Computed values

TlI, sheet | MACE-MPA-0 (machine-learned potential) | ΔE_f -0.78 eV/atom
AgCu2N (space group P4/mmm, #123) | PET-OMat-S (machine-learned potential) | ΔE_f 0.34 eV/atom
TiCrPt4 (space group P63/mmc) | DFT (PBE) | ΔE_f -0.24 eV/atom
In2GaAlO6 (space group R3, #146) | DFT (PBE) | ΔE_f -1.94 eV/atom
Ta2O5 (space group Cmmm) | DFT (PBE) | ΔE_f -2.85 eV/atom; vs observed: Ta2O5 (β): formation enthalpy = -489 kcal/mol (powder, 298.15 K, combustion bomb calorimetry)
ordered W0.5Mo0.5Se2 (space group P3m1, #156) | SevenNet-0 (machine-learned potential) (remark: doubtful: it includes the strain energy of another functional's geometry) | ΔE_f -0.65 eV/atom
YAuTi2O6 (space group Pmn21, #31) | r2SCAN meta-GGA | ΔE_f -2.86 eV/atom
TaP (space group I41md, #109) | PET-MAD-S 1.6 (machine-learned potential) | ΔE_f -1.01 eV/atom
Mg2ZrSnO6 (space group I4/m) | revTPSS (remark: doubtful: it includes the strain energy of another functional's geometry) | ΔE_f -2.33 eV/atom
Li2MnN2 (space group P-3m1) | DFT (PBEsol) | ΔE_f -0.52 eV/atom
InGaAlAs3 (space group Imm2, #44) | PET-OMAD-S (machine-learned potential) | ΔE_f -0.30 eV/atom
ordered Si0.5Ge0.5C7 (space group Imm2, #44) | PET-MAD-S 1.6 (machine-learned potential) | ΔE_f 0.55 eV/atom
Pb2ZnF6 (space group I4/mmm) | DFT (PBE) | ΔE_f -2.30 eV/atom
ordered PdGe0.5Si0.5 (space group Pmc21, #26) | revTPSS (remark: doubtful: it includes the strain energy of another functional's geometry) | ΔE_f -0.54 eV/atom
ordered Sc0.5Ga0.5N (space group P3m1, #156) | SevenNet-l3i5 (machine-learned potential) | ΔE_f -1.03 eV/atom
Pt6PbSi2 (space group P-62m) | DFT (PBE) (remark: doubtful: it includes the strain energy of another functional's geometry) | ΔE_f -0.27 eV/atom